Calculated properties

[r²SCAN] Y4CuAu3 [Pmm2, no. 25]: density of states at the Fermi level with spin-orbit coupling = 0.70 per eV per atom
[r²SCAN] Sc2CuAu2ZnAl2 [P-4m2, no. 115]: density of states at the Fermi level with spin-orbit coupling = 0.21 per eV per atom
[r²SCAN+rVV10] Ca2Y3Te6 [C2/m]: density of states at the Fermi level with spin-orbit coupling = 0.28 per eV per atom
[r²SCAN] Ca8Rh2Au [Cm, no. 8]: density of states at the Fermi level with spin-orbit coupling = 0.51 per eV per atom
[r²SCAN] EuPtGa [Pnma]: density of states at the Fermi level with spin-orbit coupling = 1.13 per eV per atom
[r²SCAN] HfCo [Immm, no. 71]: density of states at the Fermi level with spin-orbit coupling = 0.53 per eV per atom, cohesive energy per atom with spin-orbit coupling (SOC) = 5.64 eV per atom
[r²SCAN+U+rVV10] GaVI4 [P2/m]: density of states at the Fermi level with spin-orbit coupling = 0.25 per eV per atom
[r²SCAN] LaPdSnGe [Cmcm, no. 63]: density of states at the Fermi level with spin-orbit coupling = 0.38 per eV per atom
[r²SCAN] Sr2Au3Al6 [P-62m, no. 189]: density of states at the Fermi level with spin-orbit coupling = 0.34 per eV per atom
[r²SCAN] Nb2VAu [P4/mmm]: density of states at the Fermi level with spin-orbit coupling = 0.79 per eV per atom
[r²SCAN] CrMnIrGe [F-43m, no. 216]: density of states at the Fermi level with spin-orbit coupling = 0.41 per eV per atom
[r²SCAN] ZrVIr [Amm2, no. 38]: density of states at the Fermi level with spin-orbit coupling = 0.64 per eV per atom, cohesive energy per atom with spin-orbit coupling (SOC) = 6.21 eV per atom
[r²SCAN] Cr3Ir5 [Amm2, no. 38]: density of states at the Fermi level with spin-orbit coupling = 0.65 per eV per atom, cohesive energy per atom with spin-orbit coupling (SOC) = 5.54 eV per atom
[r²SCAN] Pu2MnH6 [Fm-3m, no. 225]: density of states at the Fermi level with spin-orbit coupling = 0.53 per eV per atom
[r²SCAN] Pt8Zn2Sn [C2/m, no. 12]: density of states at the Fermi level with spin-orbit coupling = 0.55 per eV per atom
[r²SCAN] full-Heusler Rh2MnSb [Fm-3m, no. 225]: density of states at the Fermi level with spin-orbit coupling = 0.56 per eV per atom
[r²SCAN] ScIrSb [F-43m, no. 216]: density of states at the Fermi level with spin-orbit coupling = 0.84 per eV per atom
[r²SCAN] Fe4Co2SnSi [P-4m2, no. 115]: density of states at the Fermi level with spin-orbit coupling = 0.65 per eV per atom
[r²SCAN] ScPt6Zn [P4/mmm, no. 123]: density of states at the Fermi level with spin-orbit coupling = 0.72 per eV per atom, cohesive energy per atom with spin-orbit coupling (SOC) = 5.27 eV per atom
[r²SCAN] Ca2Ir2GeSi [P4mm, no. 99]: density of states at the Fermi level with spin-orbit coupling = 0.52 per eV per atom
[r²SCAN] Hf3Co8Pd [R3m, no. 160]: density of states at the Fermi level with spin-orbit coupling = 0.84 per eV per atom
[r²SCAN] Ba2ZnSn2 [C2/m, no. 12]: density of states at the Fermi level with spin-orbit coupling = 0.49 per eV per atom
[r²SCAN] HfPdAuIn [F-43m, no. 216]: density of states at the Fermi level with spin-orbit coupling = 0.39 per eV per atom
[r²SCAN] Y3MgRhIr2In2 [Amm2]: density of states at the Fermi level with spin-orbit coupling = 0.61 per eV per atom
[r²SCAN] BaAu2Al4 [Pnma]: density of states at the Fermi level with spin-orbit coupling = 0.30 per eV per atom
[r²SCAN] WRu5Ga4 [P4/mmm, no. 123]: density of states at the Fermi level with spin-orbit coupling = 0.77 per eV per atom
[r²SCAN] Sr5Tl3 [I4/mcm, no. 140]: density of states at the Fermi level with spin-orbit coupling = 0.85 per eV per atom
[r²SCAN] La3YAu2 [Pmc2_1, no. 26]: density of states at the Fermi level with spin-orbit coupling = 0.84 per eV per atom
[r²SCAN] Li2PaPd5 [I4/mmm]: density of states at the Fermi level with spin-orbit coupling = 0.49 per eV per atom
[r²SCAN+rVV10] Ac3RhSe2 [Immm, no. 71]: density of states at the Fermi level with spin-orbit coupling = 0.64 per eV per atom
[r²SCAN+rVV10] Cs3TlMg2Cl9 [P-3m1, no. 164]: density of states at the Fermi level with spin-orbit coupling = 0.23 per eV per atom
[r²SCAN] La2Pt3Al5 [Ibam]: density of states at the Fermi level with spin-orbit coupling = 0.48 per eV per atom, cohesive energy per atom with spin-orbit coupling (SOC) = 5.17 eV per atom